DFT results

* RuCu2 [Cmcm]: r²SCAN E$_{form}$ 0.27 eV per atom
* orthorhombic GaPd$_{3}$Ba$_{2}$ [Pmm2, No. 25]: r2SCAN+SOC E$_{form}$ -0.61 eV per atom